First-principles data

- monoclinic CaCuCrTe3 (P2_1/m, no. 11): r2SCAN+rVV10 bulk modulus K 47 GPa
- trigonal RbSrPuCl6 (P-31c, no. 163): r2SCAN+U Rb-site V_zz 0.31 ×10²¹ V/m², Rb-site field-gradient asymmetry parameter 0.70, magnitude of C_Q(Rb) 0.993 MHz, highest nuclear quadrupole resonance frequency of rubidium 0.536 MHz, Sr-site V_zz 2.24 ×10²¹ V/m², Sr-site field-gradient asymmetry parameter 0.15
- monoclinic C11H16ClN5O2 (Cc, no. 9): r2SCAN+rVV10 heat of formation -0.19 eV/atom
- BaRu2Sn2B (P4/mmm): r2SCAN magnitude of C_Q(B) 1.98 MHz, highest nuclear quadrupole resonance frequency of boron 0.990 MHz
- orthorhombic Sc4AsSe3 (Cmmm, no. 65): r2SCAN electron occupation of the 4p subshell per selenium atom 4.8, selenium 4p band centre (filled states only, Fermi level at zero) -5.11 eV
- YPd3Ge2 (C2/m): r2SCAN ρλ along the worst axis 27.0 ×10⁻¹⁶ Ω m²
- trigonal CsTlPaBr6 (P-31c, no. 163): r2SCAN+rVV10 volume per atom 40.5 Å3/atom
- tetragonal YAg2Sn2 (I4/mmm, no. 139): r2SCAN average partial charge on yttrium by Bader partitioning 1.66 e, average partial charge on silver by Bader partitioning -0.30 e, average partial charge on tin by Bader partitioning -0.53 e